First-principles data

| Crystal | Space group | Case | expt. | Method | Result |
|---|---|---|---|---|---|
| Cu2ZnSnSe4 | I-42m, #121 | Mo_Sn center, 1 in 5 | undoped Cu2ZnSnSe4 (kesterite): band gap 1.0 eV (direct) | HSE06 | theoretical largest energy gap near the Fermi level 0.941 eV; theoretical energy of the lowest unoccupied state relative to the highest occupied state 0.941 eV; M_tot per cell 2 μB; largest single-site spin moment (m_max) 1.550 μB |
| Sr2CdO3 | Imm2, #44 | Sr_Cd[0] center, 30-atom cell | - | PBEsol0 | theoretical largest energy gap near the Fermi level 3.906 eV; theoretical energy of the lowest unoccupied state relative to the highest occupied state 3.906 eV |
| HfV2MoO10 | Pmn2_1, #31 | Sn_V center (site 2 of 2), 1 in 4 | - | PBEsol+U | theoretical largest energy gap near the Fermi level 1.989 eV; theoretical energy of the lowest unoccupied state relative to the highest occupied state 0.227 eV |
| Al11RhO18 | P-1, #2 | far pair | - | DD-RSH-CAM | theoretical largest energy gap near the Fermi level 7.632 eV; theoretical energy of the lowest unoccupied state relative to the highest occupied state 7.632 eV |